Simulation summary

According to r²SCAN, the neutral Pd vacancy (V<sub>Pd</sub>) in tetragonal WPd<sub>2</sub>Ag in P4/mmm, No. 123 (32 atoms/cell) has a mean outward displacement of first-shell atoms from the defect site of -0.049 Å and a displacement d<sub>max</sub> of the most displaced host atom of 0.074 Å.
According to r²SCAN, a neutral As-on-Sb antisite (site 3 of 3) in Ga3AsSb2 in Pmm2 (24-atom cell) has a mean outward displacement of first-shell atoms from the defect site of -0.134 Å and a displacement d<sub>max</sub> of the most displaced host atom of 0.145 Å.
According to r²SCAN, the neutral P vacancy (V<sub>P</sub>) (site 2 of 3) in monoclinic ordered InP<sub>0.5</sub>Sb<sub>0.5</sub> in Pm, No. 6 (24 atoms/cell) has a mean outward displacement of first-shell atoms from the defect site of -0.166 Å and a displacement d<sub>max</sub> of the most displaced host atom of 0.898 Å.
According to r²SCAN, the neutral Th vacancy (V<sub>Th</sub>) in cubic ThPdPb in F-43m, No. 216 (24 atoms/cell) has a mean outward displacement of first-shell atoms from the defect site of 0.112 Å and a displacement d<sub>max</sub> of the most displaced host atom of 0.143 Å.
At the GGA-PBEsol level, the neutral Ta vacancy (V<sub>Ta</sub>) (site 1 of 2) in orthorhombic ordered Ta<sub>0.75</sub>Nb<sub>0.25</sub>Co<sub>3</sub> in Cmmm, No. 65 (32 atoms/cell) shows a mean outward displacement of first-shell atoms from the defect site of -0.104 Å and a displacement d<sub>max</sub> of the most displaced host atom of 0.109 Å.
According to r²SCAN, the neutral Sc vacancy (V<sub>Sc</sub>) in tetragonal ScIr<sub>2</sub>In in P4/mmm, No. 123 (32 atoms/cell) has a mean outward displacement of first-shell atoms from the defect site of -0.031 Å and a displacement d<sub>max</sub> of the most displaced host atom of 0.102 Å.
At the r²SCAN level, the neutral Ga vacancy (V<sub>Ga</sub>) (site 2 of 2) in trigonal GaBP<sub>2</sub> in P3m1, No. 156 (32 atoms/cell) shows a mean outward displacement of first-shell atoms from the defect site of -0.230 Å and a displacement d<sub>max</sub> of the most displaced host atom of 0.245 Å.
According to r²SCAN, the neutral Pd vacancy (V<sub>Pd</sub>) in monoclinic Y<sub>3</sub>RhPd<sub>2</sub>InSn<sub>2</sub> in Cm, No. 8 (27 atoms/cell) has a mean outward displacement of first-shell atoms from the defect site of 0.007 Å and a displacement d<sub>max</sub> of the most displaced host atom of 0.212 Å.
At the r²SCAN level, a neutral Cd vacancy (site 2 of 5) in Cd5ZnS3Se3 in P3m1 (36-atom cell) shows a mean outward displacement of first-shell atoms from the defect site of -0.214 Å and a displacement d<sub>max</sub> of the most displaced host atom of 0.225 Å.
At the r²SCAN level, the neutral Sb vacancy (V<sub>Sb</sub>) (8-fold site) in tetragonal MgLaSb<sub>2</sub> in P4/nmm, No. 129 (64 atoms/cell) shows a mean outward displacement of first-shell atoms from the defect site of -0.009 Å and a displacement d<sub>max</sub> of the most displaced host atom of 0.070 Å.
According to r²SCAN, a neutral Sb antisite on the Ni site (Sb<sub>Ni</sub>) (5-fold site) in tetragonal Sr<sub>2</sub>PtNi<sub>3</sub>Sb<sub>4</sub> in P-4m2, No. 115 (30 atoms/cell) has a mean outward displacement of first-shell atoms from the defect site of 0.293 Å and a displacement d<sub>max</sub> of the most displaced host atom of 0.734 Å.
According to r²SCAN, the neutral O vacancy (V<sub>O</sub>) (4-fold site) in tetragonal SrTi<sub>2</sub>Nb<sub>2</sub>O<sub>6</sub> in P4/mmm, No. 123 (33 atoms/cell) has a mean outward displacement of first-shell atoms from the defect site of -0.063 Å and a displacement d<sub>max</sub> of the most displaced host atom of 0.067 Å.
At the r²SCAN level, the neutral F vacancy (V<sub>F</sub>) (site 1 of 2) in orthorhombic LiH<sub>2</sub>AsOF<sub>6</sub> in Imma, No. 74 (44 atoms/cell) shows a mean outward displacement of first-shell atoms from the defect site of -0.009 Å and a displacement d<sub>max</sub> of the most displaced host atom of 0.120 Å.
At the r²SCAN level, a neutral In antisite on the As site (In<sub>As</sub>) in trigonal InGa<sub>2</sub>N<sub>2</sub>As in P3m1, No. 156 (24 atoms/cell) shows a mean outward displacement of first-shell atoms from the defect site of 0.118 Å and a displacement d<sub>max</sub> of the most displaced host atom of 0.202 Å.
According to r²SCAN, the neutral Co vacancy (V<sub>Co</sub>) in tetragonal MgCoNi<sub>2</sub>N in P4/mmm, No. 123 (30 atoms/cell) has a mean outward displacement of first-shell atoms from the defect site of -0.003 Å and a displacement d<sub>max</sub> of the most displaced host atom of 0.164 Å.
According to r²SCAN, the neutral Si vacancy (V<sub>Si</sub>) in trigonal LaAl<sub>2</sub>Si<sub>2</sub> in P-3m1, No. 164 (45 atoms/cell) has a mean outward displacement of first-shell atoms from the defect site of -0.138 Å and a displacement d<sub>max</sub> of the most displaced host atom of 0.210 Å.